Calculated properties

LDA predicts that MgIn$_2$Se$_4$ (magnesium indium selenide) [P$\bar{4}$2m] has an atomic volume of 26.6 Å³ per atom. HSE06 predicts that Co$_2$Yb [I4$_1$/amd] has a N(E) within ~0.4 eV of E$_F$ of 0.476 states/eV per atom, a spin polarisation near the Fermi level of -60.15 % and a largest atomic spin magnetic moment of 1.792 μB. HSEsol predicts that SnCuAu$_2$ [Pm] has a N(E) within ~0.2 eV of E$_F$ of 0.271 states/eV per atom. HSE06 gives Sn$_4$NiMn$_3$Lu$_2$ [C222] a computed energy gap of 0.00 eV. SevenNet-0 (machine-learned potential) predicts that GaCo$_4$Y [F$\bar{4}$3m] has an atomic volume of 13.8 Å³ per atom. PET-OMat-S (machine-learned potential) gives NbCa$_3$N$_3$ [Cmcm] a K$_0$ of 78 GPa. optB88-vdW predicts that Cu$_2$GeSe$_2$Te [Imm2] has a N(E) within ~0.2 eV of E$_F$ of 0.137 states/eV per atom. HSE06 predicts that VNb$_3$Ta$_2$ [R$\bar{3}$m] has a K$_0$ of 201 GPa. rVV10 predicts that ordered Si$_{0.25}$Ge$_{0.75}$SSe [Imm2] has a K$_0$ of 21 GPa. MACE-MPA-0 (machine-learned potential) gives TiHf2NbC2 [Pm] an atomic volume of 15.1 Å³ per atom. PBEsol predicts that In$_2$SSe$_2$ [Cm] has a Voigt–Reuss–Hill shear modulus of 12.41 GPa, an E$_{VRH}$ of 31.77 GPa, a ν$_H$ of 0.280, a polycrystalline longitudinal elastic wave velocity v$_l$ of 2.835 km/s, a transverse elastic wave velocity in the polycrystal of 1.568 km/s and a Debye temperature from elastic constants of 172.1 K. optB88-vdW predicts that CrB-type strontium monosilicide has a N(E) within ~0.2 eV of E$_F$ of 0.376 states/eV per atom. r²SCAN+rVV10 predicts that NiPtCo$_4$ [P6/mmm] (at 12 GPa) has a magnetization M of 1.48 μB per atom. PBEsol+D3(BJ) gives MgBaO$_2$ [P4/nmm] an atomic volume of 14.7 Å³ per atom. HSE06 predicts that ordered Hf$_{0.5}$Zr$_{0.5}$VGe [I4mm] has a computed energy gap of 0.00 eV. BEEF-vdW gives ordered Hf$_{1.75}$Zr$_{0.25}$Al [Cm] an enthalpy of formation of -0.20 eV per atom. GFN1-xTB (tight binding) predicts that ordered InAs$_{0.8}$Sb$_{0.2}$ [I$\bar{4}$m2] has a lowest optical phonon frequency at Γ (imaginary shown as negative) of -27.44 cm⁻¹. LDA predicts that NaLaTi2O6 [C2/m] has an enthalpy of formation of -3.24 eV per atom. PBEsol predicts that YSrBa$_2$ [Pmmm] has a lowest optical phonon frequency at Γ (imaginary shown as negative) of 21.79 cm⁻¹. PET-MAD-S 1.6 (machine-learned potential) predicts that ZnIrLa [P$\bar{6}$m2] (under uniaxial strain of +1.6% in the [1$\bar{1}$00] direction) (remark: without LO-TO splitting) has a highest phonon wavenumber at q = 0 (without LO–TO splitting) of 205 cm⁻¹. PET-OMat-S (machine-learned potential) predicts that CuCs$_5$As$_2$ [R$\bar{3}$m] has an enthalpy of formation of -0.29 eV per atom. r²SCAN predicts that Na2In3Br4Cl [C2/m] has a computed energy gap of 2.05 eV. PBEsol gives Hg$_4$Cd$_2$SOTe$_4$ [C2] an enthalpy of formation of -0.24 eV per atom. BEEF-vdW predicts that Ga$_6$LaSi [P4/mmm] (cell parameters taken from LaGa$_6$Al) (remark: doubtful) has a N(E) within ~0.2 eV of E$_F$ of 0.427 states/eV per atom.